{"compound": "AlGa3N4", "space_group": "Pm-3m", "method": "WC", "remark": "doubtful: it includes the strain energy of another functional's geometry", "energy of mixing from AlN and GaN in the Fm-3m structure [meV/atom]": 24.86}
{"compound": "GaAlN2", "space_group": "P4/mmm", "method": "PBE+D3(BJ)", "remark": "doubtful: it includes the strain energy of another functional's geometry", "energy of mixing from AlN and GaN in the Fm-3m structure [meV/atom]": 48.64}
{"compound": "Al3GaN4", "space_group": "Pm-3m", "method": "CHGNet 0.3.0 (machine-learned potential)", "energy of mixing from AlN and GaN in the Fm-3m structure [meV/atom]": 19.55}